iodyl fluoride (Cc) | rVV10 | lattice parameter along the a axis: 8.479 angstrom | b: 5.495 angstrom | c-axis lattice parameter: 5.810 angstrom | mass density: 4.644 g/cc | ⟨dNN⟩: 1.886 angstrom | angle β between the conventional lattice vectors a and c: 110.0 °
Hf2ZrIr6Pt3 (C2/m), (001)-plane biaxial strain: +1.5% | DFT (PBEsol) | electronic DOS in a window of about ±0.4 eV centered on the Fermi energy: 0.542 states/eV per atom | strain energy: 13.01 meV/atom | half-trace of the in-plane stress tensor (compression negative): 8.730 GPa
NbPt2SSe5 (P3m1) | DFT (r2SCAN) (remark: doubtful: it includes the strain energy of another functional's geometry) | formation energy from the elements: -0.60 eV/atom
PtSiP2 (P-4m2) | DFT (PBEsol) | volume per atom: 18.1 Å³/atom
Ga6P5As (Pmm2) | PET-OMAD-S (machine-learned potential) | formation energy from the elements: -0.39 eV/atom
MgMn2Hg2Te5 (Imm2), using the MgCd2Hg2Te5 cell parameters | hybrid DFT (HSE06) | calculated band gap Eg: 1.06 eV
IrRhAl2 (Cmme) | HSE12+SOC | electronic DOS in a window of about ±0.2 eV centered on the Fermi energy: 0.340 states/eV per atom
Zr6MnIn2 (P-62m) | DFT (PBEsol) | electronic DOS in a window of about ±0.2 eV centered on the Fermi energy: 0.985 states/eV per atom | VRH shear modulus G: 40.74 GPa | Young's modulus (Voigt–Reuss–Hill average): 108.2 GPa | elastic stiffness constant C11: 162.8 GPa | elastic stiffness constant C12: 82.94 GPa | elastic stiffness constant C13: 74.31 GPa